DFT results

When Ga_Hf defect near the interface between amorphous HfO₂ and the amorphous In₃GaZn₂O₈ beneath it (5.8 Å into the amorphous HfO2 from interface 2, at a site bonded to 6 O) is calculated with DFT (r2SCAN) (remark: one site in one model; a metastable level in HSE06; the same calculation in HSE06 missed its lab check), the defect level (0/-1) above E_V of a-In₃GaZn₂O₈ is 0.25 eV.